First-principles data

[r2SCAN] amorphous InGaZnO4 (cooled at 270 K/ps), O atom (neighbours Ga at 1.78 Å (which has 3 O), Ga at 1.90 Å (4 O), In at 2.26 Å (5 O); 2.83 Å from the defect) at an O vacancy (charge +2; the missing O was bonded to 1 In, 1 Ga and 2 Zn; nearest metals In at 2.2 Å, Ga at 2.4 Å, Zn at 2.4 Å, Zn at 2.5 Å and In at 3.6 Å) (remark: such values missed their lab check; a learned potential made the glass): ¹⁷O quadrupole coupling constant (C_Q) = 6.65 MHz, η_Q = 0.64